Computed values

Within r²SCAN, RhPdSn2 (Pmc21) is found to have an unscreened Drude plasma energy of 4.00 eV, a smallest eigenvalue of the unscreened plasma frequency tensor of 3.10 eV, a lowest bulk plasmon energy of 15.18 eV, a localised surface plasmon Q factor (−ε_1/ε_2) for 633 nm light of 0.02, a solar absorptivity of the opaque material of 44 % and a VLT (10 nm film) of 25 %.

AlCuNi2 (P4/mmm, No. 123) was studied in r²SCAN, where its unscreened Drude plasma energy equals 4.09 eV, its smallest eigenvalue of the unscreened plasma frequency tensor equals 3.54 eV, its localised surface plasmon Q factor (−ε_1/ε_2) for 633 nm light equals 0.50, its solar absorptivity of the opaque material equals 36 %, its VLT (10 nm film) equals 27 % and its interband ε_2 averaged over 800–2500 nm equals 51.

Cu5Pd7La (Imm2, No. 44) was studied in r²SCAN, where its unscreened Drude plasma energy equals 3.68 eV, its smallest eigenvalue of the unscreened plasma frequency tensor equals 3.43 eV, its lowest bulk plasmon energy equals 7.95 eV, its localised surface plasmon Q factor (−ε_1/ε_2) for 633 nm light equals 0.15, its solar absorptivity of the opaque material equals 40 % and its VLT (10 nm film) equals 25 %.

Sr2Ag3AuGa4 (P-4m2) was studied in r²SCAN, where its unscreened Drude plasma energy equals 5.30 eV, its smallest eigenvalue of the unscreened plasma frequency tensor equals 3.24 eV, its lowest bulk plasmon energy equals 11.48 eV, its localised surface plasmon Q factor (−ε_1/ε_2) for 633 nm light equals 1.2, its solar absorptivity of the opaque material equals 27 % and its VLT (10 nm film) equals 35 %.

Ga5AgMg2 (I4/mmm, No. 139) was studied in r²SCAN, where its unscreened Drude plasma energy equals 8.55 eV, its smallest eigenvalue of the unscreened plasma frequency tensor equals 8.32 eV, its lowest bulk plasmon energy equals 13.13 eV, its localised surface plasmon Q factor (−ε_1/ε_2) for 633 nm light equals 1.8, its solar absorptivity of the opaque material equals 13 % and its VLT (10 nm film) equals 14 %.

Sn2PdSrGe (I4mm, No. 107) was studied in r²SCAN, where its unscreened Drude plasma energy equals 4.24 eV, its smallest eigenvalue of the unscreened plasma frequency tensor equals 3.69 eV, its lowest bulk plasmon energy equals 12.66 eV, its solar absorptivity of the opaque material equals 40 %, its VLT (10 nm film) equals 19 % and its spectral width of the hyperbolic regime equals 0.00 eV.

Within r²SCAN, Y4HfAs5 (I4/m) is found to have an unscreened Drude plasma energy of 3.44 eV, a lowest bulk plasmon energy of 0.94 eV, an above-plasmon transparency window width of 0.00 eV, a solar absorptivity of the opaque material of 62 %, a VLT (10 nm film) of 36 % and a spectral width of the hyperbolic regime of 0.00 eV.

NbBi2 (I4/mcm) was studied in r²SCAN+rVV10, where its unscreened Drude plasma energy equals 3.84 eV, its smallest eigenvalue of the unscreened plasma frequency tensor equals 3.22 eV, its lowest bulk plasmon energy equals 17.24 eV, its solar absorptivity of the opaque material equals 42 %, its VLT (10 nm film) equals 18 % and its spectral width of the hyperbolic regime equals 0.00 eV.

Within r²SCAN, NiHf2Si2 (C2/m, No. 12) is found to have an unscreened Drude plasma energy of 3.05 eV, a smallest eigenvalue of the unscreened plasma frequency tensor of 2.75 eV, a lowest bulk plasmon energy of 19.32 eV, a solar absorptivity of the opaque material of 48 %, a VLT (10 nm film) of 24 % and a spectral width of the hyperbolic regime of 0.00 eV.

Within r²SCAN, Zn3MgY (Cmcm, No. 63) is found to have an unscreened Drude plasma energy of 4.49 eV, a smallest eigenvalue of the unscreened plasma frequency tensor of 2.41 eV, a lowest bulk plasmon energy of 12.74 eV, a localised surface plasmon Q factor (−ε_1/ε_2) for 633 nm light of 0.66, a solar absorptivity of the opaque material of 32 % and a VLT (10 nm film) of 30 %.

Within r²SCAN, Zn2CaBaSi2 (P-3m1, No. 164) is found to have an unscreened Drude plasma energy of 1.87 eV, a smallest eigenvalue of the unscreened plasma frequency tensor of 0.98 eV, a lowest bulk plasmon energy of 11.62 eV, a solar absorptivity of the opaque material of 55 %, a VLT (10 nm film) of 27 % and a spectral width of the hyperbolic regime of 0.00 eV.

Within r²SCAN, AuCa4 (Fdd2, No. 43) is found to have an unscreened Drude plasma energy of 2.97 eV, a smallest eigenvalue of the unscreened plasma frequency tensor of 2.81 eV, a lowest bulk plasmon energy of 3.97 eV, an above-plasmon transparency window width of 0.00 eV, a localised surface plasmon Q factor (−ε_1/ε_2) for 633 nm light of 1.9 and a solar absorptivity of the opaque material of 27 %.

Within r²SCAN, AlPd3Ba3 (Cmcm, No. 63) is found to have an unscreened Drude plasma energy of 2.17 eV, a smallest eigenvalue of the unscreened plasma frequency tensor of 1.44 eV, a lowest bulk plasmon energy of 7.03 eV, a localised surface plasmon Q factor (−ε_1/ε_2) for 633 nm light of 0.22, a solar absorptivity of the opaque material of 45 % and a VLT (10 nm film) of 41 %.

Ni3Pt2Ga8 (Cmmm) was studied in r²SCAN, where its unscreened Drude plasma energy equals 5.81 eV, its smallest eigenvalue of the unscreened plasma frequency tensor equals 5.26 eV, its lowest bulk plasmon energy equals 15.23 eV, its localised surface plasmon Q factor (−ε_1/ε_2) for 633 nm light equals 0.58, its solar absorptivity of the opaque material equals 32 % and its VLT (10 nm film) equals 35 %.

ScIr2SiB (I4mm) was studied in r²SCAN, where its unscreened Drude plasma energy equals 5.38 eV, its smallest eigenvalue of the unscreened plasma frequency tensor equals 4.82 eV, its lowest bulk plasmon energy equals 19.35 eV, its interband absorption edge equals 0.34 eV, its solar absorptivity of the opaque material equals 46 % and its VLT (10 nm film) equals 32 %.

Within r²SCAN, Rh3TmB2 (P6/mmm, No. 191) is found to have an unscreened Drude plasma energy of 4.93 eV, a smallest eigenvalue of the unscreened plasma frequency tensor of 2.88 eV, a lowest bulk plasmon energy of 13.02 eV, a localised surface plasmon Q factor (−ε_1/ε_2) for 633 nm light of 0.11, a solar absorptivity of the opaque material of 40 % and a VLT (10 nm film) of 29 %.

Na2Pd3In (R-3m) was studied in r²SCAN, where its unscreened Drude plasma energy equals 4.81 eV, its smallest eigenvalue of the unscreened plasma frequency tensor equals 4.17 eV, its lowest bulk plasmon energy equals 7.32 eV, its localised surface plasmon Q factor (−ε_1/ε_2) for 633 nm light equals 0.47, its solar absorptivity of the opaque material equals 38 % and its VLT (10 nm film) equals 32 %.

Within r²SCAN, Ti5C4N (R-3m) is found to have an unscreened Drude plasma energy of 4.20 eV, a smallest eigenvalue of the unscreened plasma frequency tensor of 3.67 eV, a lowest bulk plasmon energy of 12.16 eV, a solar absorptivity of the opaque material of 52 %, a VLT (10 nm film) of 25 % and a spectral width of the hyperbolic regime of 0.00 eV.

In2Pt9Ta (P4/mmm, No. 123) was studied in r²SCAN, where its unscreened Drude plasma energy equals 2.86 eV, its lowest bulk plasmon energy equals 23.30 eV, its solar absorptivity of the opaque material equals 40 %, its VLT (10 nm film) equals 10 %, its spectral width of the hyperbolic regime equals 0.00 eV and its interband ε_2 averaged over 800–2500 nm equals 32.

ZrCuAuIn (F-43m) was studied in r²SCAN, where its unscreened Drude plasma energy equals 5.07 eV, its lowest bulk plasmon energy equals 13.02 eV, its interband absorption edge equals 0.48 eV, its solar absorptivity of the opaque material equals 48 %, its VLT (10 nm film) equals 26 % and its interband ε_2 averaged over 800–2500 nm equals 14.

Rh4Zn2InSn (P4/mmm) was studied in r²SCAN, where its unscreened Drude plasma energy equals 4.73 eV, its lowest bulk plasmon energy equals 13.44 eV, its solar absorptivity of the opaque material equals 46 %, its VLT (10 nm film) equals 24 %, its spectral width of the hyperbolic regime equals 0.00 eV and its interband ε_2 averaged over 800–2500 nm equals 20.

Ga2Ta4C (Pbam, No. 55) was studied in r²SCAN, where its unscreened Drude plasma energy equals 3.53 eV, its smallest eigenvalue of the unscreened plasma frequency tensor equals 2.08 eV, its lowest bulk plasmon energy equals 20.06 eV, its solar absorptivity of the opaque material equals 47 %, its VLT (10 nm film) equals 23 % and its spectral width of the hyperbolic regime equals 0.00 eV.

AlAg2S3 (Imm2, No. 44) was studied in r²SCAN, where its unscreened Drude plasma energy equals 1.73 eV, its smallest eigenvalue of the unscreened plasma frequency tensor equals 1.23 eV, its lowest bulk plasmon energy equals 2.02 eV, its above-plasmon transparency window width equals 0.00 eV, its solar absorptivity of the opaque material equals 72 % and its VLT (10 nm film) equals 94 %.

AlNi6Ta (P4/mmm, No. 123) was studied in r²SCAN, where its unscreened Drude plasma energy equals 2.29 eV, its smallest eigenvalue of the unscreened plasma frequency tensor equals 2.07 eV, its lowest bulk plasmon energy equals 18.85 eV, its localised surface plasmon Q factor (−ε_1/ε_2) for 633 nm light equals 0.28, its solar absorptivity of the opaque material equals 37 % and its VLT (10 nm film) equals 16 %.

Within r²SCAN, Sn3Hf5Ge (P63/mcm, No. 193) is found to have an unscreened Drude plasma energy of 3.12 eV, a smallest eigenvalue of the unscreened plasma frequency tensor of 2.49 eV, a lowest bulk plasmon energy of 17.49 eV, a solar absorptivity of the opaque material of 48 %, a VLT (10 nm film) of 23 % and a spectral width of the hyperbolic regime of 0.00 eV.

Within r²SCAN, Zr8NbBi2 (C2/m) is found to have an unscreened Drude plasma energy of 2.03 eV, a smallest eigenvalue of the unscreened plasma frequency tensor of 1.72 eV, a lowest bulk plasmon energy of 16.99 eV, a localised surface plasmon Q factor (−ε_1/ε_2) for 633 nm light of 0.04, a solar absorptivity of the opaque material of 41 % and a VLT (10 nm film) of 21 %.

Within r²SCAN, Rh2ZrLa (P4/mmm, No. 123) is found to have an unscreened Drude plasma energy of 4.45 eV, a smallest eigenvalue of the unscreened plasma frequency tensor of 4.32 eV, a lowest bulk plasmon energy of 11.37 eV, a localised surface plasmon Q factor (−ε_1/ε_2) for 633 nm light of 0.16, a solar absorptivity of the opaque material of 41 % and a VLT (10 nm film) of 27 %.

Within r²SCAN, CaIrZn2 (Cmcm) is found to have an unscreened Drude plasma energy of 4.18 eV, a smallest eigenvalue of the unscreened plasma frequency tensor of 3.13 eV, a lowest bulk plasmon energy of 10.01 eV, a localised surface plasmon Q factor (−ε_1/ε_2) for 633 nm light of 0.35, a solar absorptivity of the opaque material of 38 % and a VLT (10 nm film) of 23 %.

Within r²SCAN, Ga3PdSc4 (Pmm2, No. 25) is found to have an unscreened Drude plasma energy of 3.02 eV, a smallest eigenvalue of the unscreened plasma frequency tensor of 1.76 eV, a lowest bulk plasmon energy of 13.73 eV, a localised surface plasmon Q factor (−ε_1/ε_2) for 633 nm light of 0.28, a solar absorptivity of the opaque material of 43 % and a VLT (10 nm film) of 34 %.

Ti2Ta2Ir (I4/mmm) was studied in r²SCAN, where its unscreened Drude plasma energy equals 5.32 eV, its smallest eigenvalue of the unscreened plasma frequency tensor equals 2.64 eV, its lowest bulk plasmon energy equals 13.66 eV, its localised surface plasmon Q factor (−ε_1/ε_2) for 633 nm light equals 0.34, its solar absorptivity of the opaque material equals 36 % and its VLT (10 nm film) equals 22 %.

Within r²SCAN, In4Mg (I4/m, No. 87) is found to have an unscreened Drude plasma energy of 8.67 eV, a smallest eigenvalue of the unscreened plasma frequency tensor of 8.61 eV, a lowest bulk plasmon energy of 11.22 eV, a localised surface plasmon Q factor (−ε_1/ε_2) for 633 nm light of 2.8, a solar absorptivity of the opaque material of 10 % and a VLT (10 nm film) of 14 %.

HfRuPtGa (I-4m2) was studied in r²SCAN, where its unscreened Drude plasma energy equals 5.20 eV, its smallest eigenvalue of the unscreened plasma frequency tensor equals 2.07 eV, its lowest bulk plasmon energy equals 17.02 eV, its solar absorptivity of the opaque material equals 45 %, its VLT (10 nm film) equals 21 % and its spectral width of the hyperbolic regime equals 1.27 eV.